P substituted for Mo at the (211) twin boundary of C11b-type MoSi$_2$ (area per solute atom of 0.85 nm²) was studied in PBEsol (remark: not checked against measurements; the solute relaxes over 1 Å off that site), where its min E$_{seg}$ vs. substitutional solute in bulk MoSi$_2$ (E$_{seg}$ < 0: segregation favored) equals -2.30 eV.